First-principles data

Formula & Symmetry & System & Method & Remark & Result \\
\hline
Au1 Ga1 Zr1 & Pnma, no. 62 & - & DFT (PBEsol) & without LO-TO splitting & highest phonon wavenumber at q = 0 (without LO–TO splitting) 239 1/cm \\
Ag2 Ca3 N2 Rh2 Sr1 & Fmmm, no. 69 & - & DFT (r2SCAN) & - & cell volume per atom 19.9 A^3/atom \\
VCu2 & I4/mmm & (101) surface, 9.8 Å film & DFT (PBEsol) & - & surface energy per unit area 2.35 J m⁻² \\
Co5 Rh1 Ru2 & P3m1, no. 156 & - & PET-OMat-S (machine-learned potential) & - & c$_{44}$ 99.33 GPa; polycrystalline Poisson's ratio ν (Hill average) 0.251 \\
Au1 Co1 O2 & R$\bar{3}$m, no. 166 & neutral O vacancy defect, 28-atom supercell & hybrid DFT (HSE06) & - & computed largest eigenvalue gap in the neighborhood of the Fermi level 1.617 eV; computed energy gap between occupied and unoccupied states 1.617 eV \\
perovskite YRuO$_3$ (100) & - & film thickness 8.7 Å & vdW-DF-C09 & - & magnetic moment per atom 0.05 μB/atom \\
Ba1 Co2 N2 & - & (101)-oriented slab, ca. 8 Å thick, in the ordered crystal's own setting, outermost Co sites occupied by Fe & DFT (PBEsol) & - & electronic DOS in a window of about ±0.2 eV centered on the Fermi energy 0.577 states/eV per atom; near-E$_F$ spin polarization -19.33 %; maximum local spin moment 1.099 μB \\
F6 Na1 Pd1 Tl2 & I4/mmm, no. 139 & Ge-on-Tl substitution, substitution level 1/6 & r2SCAN+SOC & doubtful: the average over energy may be far from the value at the Fermi level itself, and can even change the other way & electronic DOS in a window of about ±0.4 eV centered on the Fermi energy 0.217 states/eV per atom \\
Hg1 Tl1 (110) & Pm$\bar{3}$m, no. 221 & film thickness 5.3 Å & optB86b-vdW & - & electronic DOS in a window of about ±0.2 eV centered on the Fermi energy 0.592 states/eV per atom \\
Ca3 Pd2 & P4/mbm, no. 127 & - & DFT (r2SCAN) & - & cell parameter a 7.785 angstrom; c-axis length 4.159 angstrom; mass density 4.388 g cm⁻³; average nearest-neighbor distance ⟨d$_{NN}$⟩ 2.971 angstrom; shortest nearest-neighbor distance 2.824 angstrom \\
Cs2 Ni1 Rh2 S4 (110) & Fmmm, no. 69 & film thickness 7.6 Å & DFT (PBEsol) & - & magnetic moment per atom 0.08 μB/atom \\
Nb5Au2 & I4/mmm & neutral Nb vacancy (next to 14 Nb), 35-atom cell, Nb-rich & hybrid DFT (HSE06) & doubtful: it includes the strain energy of another functional's geometry & E$_f$ 4.22 eV \\
Cr1 Hf2 Si2 & P4/mbm, no. 127 & - & WC & - & electronic DOS in a window of about ±0.4 eV centered on the Fermi energy 0.554 states/eV per atom \\
Bi1 Br1 Mn1 Se2 & - & (001)-oriented slab, thickness ~13 Å, In replacing the outermost Bi atoms & DFT (LDA) & - & vacuum work function 4.94 eV \\
BaSrTiRuO6 & F-43m & - & SevenNet-0 (machine-learned potential) & - & formation energy -2.47 eV/atom \\
germanium carbide & P4$_2$/mnm, no. 136 & - & PET-OMat-S (machine-learned potential) & - & cell volume per atom 12.8 A^3/atom \\